Calculated properties

Q: What does DD-PBE0 on HSE06 geometries give for Ga on Hf's site next to N on O's site in HfZrO4 [Pc] (polar orthorhombic phase, Hf and Zr in alternate (001) planes, charge -1, spin 1/2, on the O site with 2 Hf and 1 Zr at a mean 2.11 Å, about C1 symmetry) (remark: this charge is never the stable one)?
A: The total spin population on the Ga atoms is -0.01 electrons, the total spin population on the Hf atoms is 0.00 electrons, the total spin population on the N atoms is 0.87 electrons, the total spin population on the O atoms is 0.15 electrons and the total spin population on the Zr atoms is -0.01 electrons.

Q: What does HSE06 give for a defect pair of a silicon substitutional on boron and a carbon substitutional on boron (Si_B–C_B) in hexagonal boron nitride (at the measured lattice, charge +1, spin 1/2, about C1 symmetry, nucleus: C with 3 N at 1.34 to 1.38 Å, part of the defect, 2.66 Å from the atom with the most spin)?
A: The A(¹³C) principal value (smallest in magnitude) is -0.45 MHz, the middle principal component of the carbon-13 HFC tensor (ordered by magnitude) is -1.97 MHz, the ¹³C hyperfine principal value Azz (largest in magnitude) is 9.74 MHz and the core contribution to A_iso(¹³C) is -4.51 MHz.

Q: What does G0W0@ωB97X-D3(BJ)//ωB97X-D3(BJ) give for gaseous TMCTS (name: 2,4,6,8-tetramethylcyclotetrasiloxane)?
A: The EB of occupied level 19 (numbered from the HOMO, degenerate levels grouped) is 19.5 eV.

Task: estimate the r2SCAN+rVV10//rev-vdW-DF2 result for chd* → cyclo[CH2CHCHCHCHCH]* + H* on Ru(0001) at a CH2CHCH2 precoverage of 2.9 nm⁻² (1.02 nm² cell, chd: 1,3-cyclohexadiene) (remark: the same calculation in rev-vdW-DF2 missed its lab check on clean surfaces' barriers).
Answer: activation barrier relative to the adsorbed reactant 0.19 eV and difference in gas-referenced transition-state energy between the covered and clean surfaces (covered − clean) 0.95 eV

Q: What does r2SCAN give for a Zn atom (bonded to 4 O; 3.84 Å from the defect) at an O vacancy (charge +2; the missing O was bonded to 2 Ga and 2 Zn; nearest metals Ga at 1.8 Å, Ga at 2.0 Å, Zn at 2.1 Å, Zn at 2.6 Å and Zn at 3.4 Å) in amorphous oxide of Ga and Zn in the atomic ratio 1:1 (remark: not checked against measurements; a learned potential made the glass; without the cell's charged background, about 0.2 eV higher per unit of positive charge; with the core hole its sign may differ)?
A: The initial-state Zn 1s core-level binding energy shift relative to the Zn average in the defect-free film is 0.22 eV and the initial-state Zn 1s core-level binding energy shift relative to the same atom in the defect-free structure is 0.18 eV.

Q: What does RPBE//rev-vdW-DF2 give for the reaction TaCp(NH)(CO)2* → TaCp(CO)2* + NH* on N-terminated ε-TaN(10-11) (remark: the barrier may be far too high, as the path may not begin at the reactant's lowest pose; only an estimate, as no saddle converged)?
A: The activation barrier relative to the adsorbed reactant is 0.72 eV.

Q: What does LAK ΔSCF on r2SCAN geometries give for a Zn atom (neighbours O at 1.94, 1.96, 1.99 and 2.01 Å; nearest metal Zn at 3.01 Å) in amorphous Ga-Zn oxide (Ga:Zn = 2:1) (defect-free, quenched sample 4) (remark: not checked against measurements; a learned potential made the glass)?
A: The Zn 2p chemical shift in binding energy, referenced to the average of all Zn sites in the defect-free film is -0.31 eV.

Task: estimate the HSE06 on r2SCAN geometries result for an O vacancy holding one H (charge 0; as H on metal; the missing O was bonded to 1 In, 1 Ga and 1 Zn; nearest metals In at 1.9 Å, Ga at 1.9 Å, Zn at 2.3 Å, Ga at 3.5 Å and Ga at 3.7 Å) in amorphous In-Ga-Zn oxide (In:Ga:Zn = 1:4:1) (remark: not checked against measurements; a learned potential made the glass; it may ionize in a larger cell; this form is never the stable one in HSE06).
Answer: rms EPR linewidth ΔB_rms (whole pattern, In, Ga and H hyperfine structure) 668.0 mT, RMS field spread σB of the whole In, Ga and H EPR hyperfine pattern about its center of gravity (largest single-nucleus contribution excluded) 94.0 mT and normalized participation ratio of the spin density (~170-atom cell) 0.040

Q: What does HSE06 (partly with r2SCAN force constants) + T-matrix and Boltzmann transport give for a hafnium substitutional on boron (Hf_B) in cubic boron monoarsenide (charge state -1, off-site Hf (interstitial–vacancy-like), free-carrier scattering neglected, defect concentration 1×10²⁰ cm⁻³) (remark: the same calculation in r2SCAN missed its lab check on dopants that give free carriers; may not be converged in the phonon mesh; rough, as its electronic state depends on the k-points; rough, as a distortion around the defect is nearly unstable)?
A: The lattice thermal conductivity at 300 K with defect scattering from the mass difference only is 127 W/m·K and the lattice thermal conductivity at 300 K with defect scattering from force-constant changes only is 58.6 W/m·K.

Task: estimate the r2SCAN result for a tantalum substitutional on indium (Ta_In) in indium monophosphide (net spin moment: 1 μB for charge +1, 2 μB for charge 0) (remark: such energies were too low in their lab check).
Answer: vertical photoluminescence energy for electron capture at charge +1 0.20 eV, vertical optical transition energy for electron ionization at q = 0 0.42 eV, Eem^vert (h⁺ capture, initial q = 0) 0.61 eV and vertical photoionisation energy for hole release from charge state +1 0.83 eV

Q: What does r2SCAN give for a defect pair of fluorine at an interstitial site and an aluminum substitutional on silicon (F_i–Al_Si) in low quartz (silicon(IV) oxide) (C1-symmetric defect with net charge -1)?
A: The mean separation of the defect's aluminum atom from 3 neighbouring oxygen atoms is 1.714 Å, the F–Si bond length at the defect is 1.764 Å and the total spin magnetic moment is 1 μ_B.

Task: estimate the r2SCAN-D4//ωB97X-D3(BJ) result for the gas-phase dissociative electron attachment e⁻ + Cr(C6H6) → Cr⁻ + C6H6 (remark: not checked against measurements).
Answer: thermochemical threshold at 0 K -0.06 eV

Q: What does r2SCAN+rVV10 give for a neutral S atom on C's site in clean diamond(001)-2×1 (1.01 nm² cell) (remark: a carrier lies partly on the slab's underside; the reference's carrier lies at the surface, so it depends on that one's depth)?
A: The Bader charge of S in the top atomic layer is 0.32 e.

Q: What does r2SCAN give for baddeleyite-type (P21/c) ZrO2 with Sr substituting 3.12% of the cations, dopant-compensating vacancies on 1.56% of the O sites and additional uncompensated vacancies on 3.12% of the O sites (unstressed, disorder represented by a single Zr31SrO61 quasirandom cell) (remark: not checked against measurements)?
A: The smallest pseudocubic lattice constant is 5.154 Å, the middle pseudocubic lattice parameter is 5.236 Å and the longest cell edge in the pseudocubic setting is 5.321 Å.

Task: estimate the DD-PBE0 on HSE06 geometries result for substitutional copper (Cu_Ge) in germanium (at the measured lattice, charge 0, spin 1/2, about Cs symmetry, nucleus: Cu with 4 Ge at 2.30 to 2.38 Å, part of the defect and with the most spin) (remark: transition-metal guests' couplings missed their lab check; probably depends on the cell's size; sensitive to the k-mesh; rough, as it's sensitive to the k-mesh; the orbital term is left out, and may be large).
Answer: ⁶³Cu anisotropic hyperfine constant b (A∥ = a + 2b) 31.0 MHz

Task: estimate the LC-ωPBE-D3(BJ)/SMD//B3LYP-D4 result for the aqueous cleavage of the Al-N bond of Al(OH)2(H2O)-NH2 (a cluster model of AlN) by H3PO4 (3 further explicit waters, etchant at 1 mol/L, a path on which the metal first binds the new group) (remark: this method missed its lab check; the metal has fewer neighbors than in many solids, so may react far more easily than its film; the metal may hold too few waters; ωB97M-V's barriers on metals are below measured ones).
Answer: maximum Gibbs energy rise from the reactants or any minimum to a later transition state at 25 °C 44.7 kJ/mol and log₁₀(k_TST/s⁻¹) per bond (25 °C, [etchant] = 1 M) 5.0